DFT results

Q: What does SCAN give for the (100) face of tetragonal SnSi2 in I-4m2 (8.3 Å film, hydrogen-capped)?
A: The E_vac − E_VBM is 4.69 eV.

Task: estimate the DFT-PBE result for a (11-20) film of InAl2N3 (about 10 Å thick (on the ordered crystal's own axes), with Ga for the outermost In).
Answer: conduction band minimum below the vacuum level 4.12 eV

Task: estimate the B3LYP result for rhombohedral Y2ScAlO6 in R3 (remark: doubtful: it includes the strain energy of another functional's geometry).
Answer: mixing enthalpy with respect to R-3 YAlO3 and R-3 YScO3 17.11 meV atom⁻¹

Q: What does DFT-PBEsol give for hexagonal WTiC2 in P-6m2?
A: The average DOS within approximately ±0.4 eV of the Fermi level is 0.389 states/eV per atom.